Calculated properties

Task: estimate the GGA-PBEsol result for hexagonal Br3CsMg [P63/mmc, #194].
Answer: K0 15 GPa

Q: What does HSE06+BSE give for monoclinic CaClO2Sb [P21/m, #11]?
A: The Eb (lowest direct exciton) is 0.735 eV, the energy of the first bright exciton is 4.247 eV and the n(589 nm) with excitonic effects is 2.136.

Q: What does GGA-PBEsol give for trigonal Be3Hg2Te6Zn [P3m1, #156]?
A: The min. optical phonon freq. at Γ (imag. as negative) is 13.97 cm⁻¹.

Task: estimate the GGA-PBEsol result for MgCd2Zn4O7 [Cm] (+0.5% biaxial strain in the (001) plane).
Answer: E_strain 0.376 meV/atom and average in-plane stress (tensile positive) 1.126 GPa

Q: What does GGA-PBEsol give for monoclinic BiInS2 [C2/m, #12] (at 8 GPa)?
A: The d_max from S to its first coordination shell is 2.686 Å and the volumetric strain is -14.28 %.

Task: estimate the PBEsol+DMFT result for NbAu2 [P6/mmm] (at 12 GPa).
Answer: maximum dynamically screened moment of a d shell in the paramagnetic state 0.070 μB, max. instantaneous d moment 1.759 μB and quasiparticle mass renormalisation 1.102

Task: estimate the optB86b-vdW result for trigonal BeCdSSe [P3m1, #156].
Answer: electron effective mass 0.20 m0

Task: estimate the HISS result for YGa2AlN4 [Pmm2].
Answer: computed E_gap 3.60 eV

Task: estimate the MACE-MPA-0+D3(BJ) (machine-learned potential) result for monoclinic AgAuGa2Se4 [P2/m, #10].
Answer: K0 15 GPa

Q: What does r²SCAN give for tetragonal CaGa2Se4 [P-42m, #111]?
A: The electron effective mass is 0.21 m0.

Task: estimate the HSE result for monoclinic F2GdO2Y [C2/m, #12].
Answer: max. atomic spin moment ms 6.934 μB and formation energy referenced to the R-3m phases of GdOF and YOF 2.374 meV/atom

Q: What does GGA-PBEsol give for triclinic P3SbSiSnZn2 [P1, #1] (remark: without LO-TO splitting)?
A: The highest Γ-point phonon frequency is 446 cm⁻¹.

Q: What does PET-OMAD-S (machine-learned potential) give for triclinic Li2MgSSe3Si [P1, #1] (remark: without LO-TO splitting)?
A: The highest Γ-point phonon frequency is 481 cm⁻¹.

Q: What does r²SCAN give for trigonal CdHgTe4Zn2 [P3m1, #156]?
A: The computed smallest direct gap is 0.703 eV.

Q: What does HSE06+D3(BJ) give for monoclinic Bi2S2Te [C2/m, #12] (-0.75% uniaxial strain along [100])?
A: The min. optical phonon freq. at Γ (imag. as negative) is 48.21 cm⁻¹.

Q: What does HISS give for orthorhombic S3SbY4 [Cmmm, #65]?
A: The computed E_gap is 0.00 eV.

Q: What does HISS+SOC give for orthorhombic BiGa2O8Sb [Immm, #71]?
A: The computed smallest direct gap is 3.212 eV and the hole eff. mass (directional harmonic avg.) is 1.304 m0.

Q: What does MACE-MPA-0 (machine-learned potential) give for tetragonal Ti4Zn [I4/mmm, #139] (+2.4% biaxial strain in the (100) plane)?
A: The min. optical phonon freq. at Γ (imag. as negative) is 100.8 cm⁻¹.

Task: estimate the GGA-PBEsol result for monoclinic Ag2HgS3SeSn [Cm, #8].
Answer: mean atomic volume 24.7 Å^3/atom

Task: estimate the HSE result for monoclinic ordered PbGe0.25Sn0.75 [P2, #3].
Answer: K0 37 GPa

Task: estimate the r²SCAN result for trigonal Cl6KMgSb [P312, #149].
Answer: min. optical phonon freq. at Γ (imag. as negative) 27.98 cm⁻¹, average high-frequency dielectric constant 2.979, mean long-wavelength refractive index 1.726 and birefringence Δn (ne − no) -0.148

Q: What does r2SCAN+rVV10 give for trigonal BeTe4Zn3 [P3m1, #156] (remark: doubtful: it includes the strain energy of another functional's geometry)?
A: The formation energy is -0.49 eV atom⁻¹.

Q: What does DFT-LDA give for Ge3S2Se4 [P-3m1]?
A: The DOS within ~0.2 eV of EF is 0.236 states/eV per atom, the arithmetic mean of the Voigt and Reuss shear moduli is 20.91 GPa, the isotropic Young's modulus in the Voigt–Reuss–Hill (VRH) scheme is 53.84 GPa, the elastic constant C11 is 129.9 GPa, the elastic constant C12 is 52.88 GPa and the elastic constant C13 is 20.72 GPa.

Q: What does r²SCAN give for tetragonal Al2BaCaIn2Te8 [P422, #89] (-2% biaxial strain in the (001) plane)?
A: The static dielectric constant κ is 11.9.